Calculated properties

| Compound | Symmetry | System | Theory | Remark | Result |
|---|---|---|---|---|---|
| ScNi₂In | Immm | - | AM05 | - | mean density of states in a window of roughly ±0.4 eV centred on E_F 0.675 states/eV per atom |
| Sc6Bi2PS3 | C2/m | - | LDA (VWN) | - | mean density of states in a window of roughly ±0.4 eV centred on E_F 0.461 states/eV per atom |
| Ba2Sr2InGa3Al4 | I4mm | - | SG4 | - | mean density of states in a window of roughly ±0.4 eV centred on E_F 0.378 states/eV per atom |
| Ga2BiSbS8 | Cmmm | - | DFT (r2SCAN) | - | mean density of states in a window of roughly ±0.4 eV centred on E_F 0.409 states/eV per atom |
| Ca₄YScS₆ | C2/m | on the lattice of Ca4YScSe6 | WC | - | mean density of states in a window of roughly ±0.4 eV centred on E_F 0.423 states/eV per atom |
| Y2ScRh3Ni3In3 | Imm2 | +1% biaxial strain in the (010) plane | HSE12s | - | mean density of states in a window of roughly ±0.4 eV centred on E_F 0.457 states/eV per atom; E_strain 2.551 meV atom⁻¹; average of the two in-plane principal stresses (tension taken as positive) 2.247 GPa |
| Pd₄Mg₃In₅ | P4̄3m | - | DFT-PBEsol | - | mean density of states in a window of roughly ±0.4 eV centred on E_F 0.446 states/eV per atom; G_H 23.29 GPa; isotropic Young's modulus in the Voigt–Reuss–Hill (VRH) scheme 63.80 GPa; second-order elastic constant C11 115.3 GPa; second-order elastic constant C12 65.00 GPa; second-order elastic constant C44 22.13 GPa |
| orthorhombic black P | - | - | rVV10 | - | mean density of states in a window of roughly ±0.4 eV centred on E_F 0.062 states/eV per atom |
| diamond-cubic Ge | Fd-3m | - | LDA+SOC | - | mean density of states in a window of roughly ±0.4 eV centred on E_F 0.046 states/eV per atom |
| Pt₄AlGa₃Ge₄ | P4̄3m | - | r2SCAN+SOC | - | mean density of states in a window of roughly ±0.4 eV centred on E_F 0.276 states/eV per atom; ΔH_mix relative to PtAlGe (F4̄3m) and PtGaGe (F4̄3m) -0.330 meV atom⁻¹ |
| BaCaSr₂Au₈ | C2/m | - | r2SCAN+D3(BJ)-ATM | - | mean density of states in a window of roughly ±0.4 eV centred on E_F 0.333 states/eV per atom |
| antiperovskite La₃AlC | - | - | SCAN+rVV10 | - | mean density of states in a window of roughly ±0.4 eV centred on E_F 0.685 states/eV per atom |
| Ag₂GeTe₃ | Cm | - | HSE12+SOC | - | mean density of states in a window of roughly ±0.4 eV centred on E_F 0.093 states/eV per atom |
| RbAg₃Mg₄Sb₄ | I4mm | - | HISS | - | mean density of states in a window of roughly ±0.4 eV centred on E_F 0.151 states/eV per atom |
| Nb2Mo2VCr3C4 | I4mm | - | hybrid DFT (HSE06) | - | mean density of states in a window of roughly ±0.4 eV centred on E_F 0.471 states/eV per atom; ΔH_mix relative to NbMoCr₂C₂ (P4mm) and NbMoV₂C₂ (P4mm) -19.78 meV atom⁻¹ |
| Ti₃Se₂ | I4/mmm | - | r2SCAN+D3(BJ) | - | mean density of states in a window of roughly ±0.4 eV centred on E_F 0.523 states/eV per atom; frequency of the highest optical mode at Γ in the computed cell 335.3 cm^-1 |
| SrCu2O3 | Cmmm | at 5 GPa | DFT-PBEsol | - | mean density of states in a window of roughly ±0.4 eV centred on E_F 0.297 states/eV per atom; frequency of the highest optical mode at Γ in the computed cell 637.4 cm^-1 |
| Ta₃N₂S | P6₃/mmc | - | DFT (r2SCAN) | - | mean density of states in a window of roughly ±0.4 eV centred on E_F 0.499 states/eV per atom |
| La₅YAl₂C₂ | I4/mmm | - | DFT (r2SCAN) | - | mean density of states in a window of roughly ±0.4 eV centred on E_F 0.620 states/eV per atom |
| Zr₂PSe₂ | C2/m | - | HSE12s | - | mean density of states in a window of roughly ±0.4 eV centred on E_F 0.262 states/eV per atom |
| CoGe2 | Cmce | -1.5% biaxial strain in the (001) plane | DFT-PBEsol | - | mean density of states in a window of roughly ±0.4 eV centred on E_F 0.424 states/eV per atom; E_strain 5.812 meV atom⁻¹; average of the two in-plane principal stresses (tension taken as positive) -4.545 GPa |
| BaPbIn2N2 | Imma | - | DFT (r2SCAN) | - | mean density of states in a window of roughly ±0.4 eV centred on E_F 0.273 states/eV per atom |
| Li₂AgCu₂ | I4/mmm | - | HSEsol | - | mean density of states in a window of roughly ±0.4 eV centred on E_F 0.232 states/eV per atom |
| Ru₂CoNi₂ | C2/m | - | hybrid DFT (HSE06) | doubtful: the cell isn't fully relaxed | mean density of states in a window of roughly ±0.4 eV centred on E_F 0.526 states/eV per atom; degree of spin polarisation around E_F -10.83 %; frequency of the highest optical mode at Γ in the computed cell 438.5 cm^-1; maximum local spin moment 2.077 μB |